Calculated properties

## cubic Y2O3, F–H complex (F(O)–H(i)), charge -1, spin 1/2, about C1 symmetry, nucleus: H with 4 Y at 2.30 to 2.43 Å, 1 F at 2.48 Å and 4 O at 2.55 to 2.63 Å, part of the defect, 4.5 Å from the atom with the most spin
DFT-HSE06 results
A_iso(¹H): 0.21 MHz
¹H anisotropic hyperfine constant b (A∥ = a + 2b): 0.37 MHz
Voronoi spin population of the atom: 0.000 electrons

## AlN, Zr–H complex (Zr(Al)–H(i)), charge -1, spin 1/2, about Cs symmetry, nucleus: H with 2 Al at 1.77 to 1.78 Å and 1 Zr at 1.85 Å, part of the defect, 1.85 Å from the atom with the most spin
DD-PBE0 on HSE06 geometries results
A_iso(¹H): -19.1 MHz
¹H anisotropic hyperfine constant b (A∥ = a + 2b): -5.68 MHz
Voronoi spin population of the atom: 0.069 electrons

## o-HfO2 (space group Pca21), Ta–H complex (Ta(Hf)–H(i)), charge -3, spin 1/2, about C1 symmetry, nucleus: H with 1 Ta at 1.79 Å and 2 Hf at 2.04 to 2.22 Å, part of the defect, 1.79 Å from the atom with the most spin
PBEsol on HSE06 geometries results
remark: the electron may be partly the host's own
A_iso(¹H): -18.7 MHz
¹H anisotropic hyperfine constant b (A∥ = a + 2b): -6.43 MHz
Voronoi spin population of the atom: 0.069 electrons